Computed values

Within r2SCAN+D3(BJ)+SOC, a free-standing 2D crystal of zinc bismuth fluoride ZnBi2F12 (P-1) (2 ML) is found to have an energy of cleavage of 0.28 J/m^2.
Within r2SCAN+D3(BJ), a free-standing 2D crystal of Mo2W3S6Se4 (Cm) (2 ML) is found to have an energy of cleavage of 0.48 J/m^2.
A free-standing 2D crystal of SnZrS3Se (Pmn2_1) (1-layer slab) was studied in r2SCAN+D3(BJ)-ATM, where its energy of cleavage equals 0.23 J/m^2.
A free-standing 2D crystal of nickel aluminum selenide Ni5AlSe2 (I4/mmm) (3 ML) was studied in vdW-DF3-opt1 (remark: doubtful), where its energy of cleavage equals 0.36 J/m^2.